First-principles data

The N vacancy in wurtzite GaN (charge 0, spin 1/2, about Cs symmetry, nucleus: Ga with 3 N at 1.95 to 2.00 Å, 3.16 Å from the atom with the most spin, mean of 2 alike) was studied in r2SCAN on HSE06 geometries, where its quadrupole coupling eQVzz/h of ⁶⁹Ga equals 24.4 MHz and its net spin on the atom (in its Voronoi cell) equals 0.140 electrons. Within transition-state theory on ωB97M-V//r2SCAN+rVV10, the etch step (*O)3Si(CH3) + HF(g) + H2O(g) → (*O)3SiF + CH4(g) + H2O(g) (HF replacing CH3, with H2O as the proton's relay) on amorphous SiO2 with 4.1 Si-CH3 per nm² (1.45 nm² cell, Si site starting with 1.62, 1.64 and 1.67 Å bonds to O and one 1.85 Å bond to C) (remark: r2SCAN+rVV10 missed its lab check on barriers; a lower path may exist; may include the release of crowding strain; one patch of a glass that a learned potential made; one site of one small amorphous model) is found to have a log10 of the rate constant of crossing the barrier in s⁻¹ (from the adsorbed state, 25 °C) of -28.2, a log10 of the rate constant of crossing the barrier in s⁻¹ (from the adsorbed state, 250 °C) of -11.5 and a log10 of the rate constant of crossing the barrier in s⁻¹ (from the adsorbed state, 600 °C) of -2.6. the GSF configuration at 50% of the 1/6[112̄] slip vector on (111) in a chemically disordered fcc Au₀.₅Pd₀.₅ alloy (local composition same as the bulk alloy (unsegregated)) was studied in r²SCAN (remark: rough), where its expansion normal to the fault equals 0.08 Å. Within HSE06 on r2SCAN+rVV10 geometries, rock salt Zn0.67Mg0.33O with uncompensated vacancies on 2.08% of the O sites (fully relaxed Zn₃₂Mg₁₆O₄₇ supercell, one special quasi-random structure) (remark: this method missed its lab check) is found to have a theoretical band gap (counting any defect levels) of 2.4 eV. Within PBEsol, an isolated Co adatom at the B-type step (triangular microfacet) on Al(111) (remark: the same calculation in r2SCAN+rVV10 missed its lab check on barriers; the adatom is metastable, as it's lower once it enters or rearranges the surface; it may sink or react before it hops) is found to have a hopping barrier on the upper terrace of 0.265 eV, a hopping barrier along the step's foot of 0.416 eV, a barrier for descending the step by a hop, from its upper edge of 0.626 eV, a Ehrlich-Schwoebel barrier by a hop (descent saddle less terrace saddle) of 0.361 eV, a barrier for descending the step by exchange, from its upper edge of 0.196 eV and a Ehrlich-Schwoebel barrier by exchange (descent saddle less terrace saddle) of -0.070 eV. Within r²SCAN, O vacancy with 2 added H atoms near the amorphous HfO₂/amorphous InGaZn₄O₇ interface (in the amorphous InGaZn₄O₇, 0.9 Å away from interface 2) (remark: one site in one model; includes a wider rearrangement of the stack; not checked against measurements) is found to have a binding energy (positive if bound) relative to 2 free H atoms (Fermi level at mid-gap of amorphous InGaZn4O7) of 7.90 eV and a binding energy (positive if bound) relative to 2 free H atoms (Fermi level at the CBM of amorphous InGaZn4O7) of 6.80 eV. The reaction Hf(NMe2)4 → C8H23HfN4* + H* (by C-H scission; Hf(NMe2)4 = tetrakis(dimethylamido)hafnium) at a full inhibitor layer of isopropanol (bound by iPrOH → C3H7O* + ½ H2; 3.8 per nm²), less one molecule per cell, on bare Ru(0001) (1.57 nm² cell, gas at 10 Pa) was studied in transition-state theory on r2SCAN+rVV10 (remark: not checked against measurements; no path to this product was searched; the inhibitors move aside, over an unknown barrier; with estimated vibrations), where its log10 of the reverse rate constant in s⁻¹ (250 °C) equals 0.3. Within RPBE, Al at the coincidence interface of Cu(111) with Si-terminated 3C-SiC(111) (one solute atom per 0.72 nm², matched at 13:9 surface cells, rotated by 13.9°, SiC strained by -1.4% and -1.4%) (remark: the same calculation in r2SCAN missed its lab check; an idealized interface, with no sites tried inside the SiC; the conductor would break within itself first; includes a transfer of charge that parted faces wouldn't have) is found to have a Rice-Wang change in the work of separation per solute atom (negative if embrittling) (solute on the SiC fracture surface) of -0.62 eV.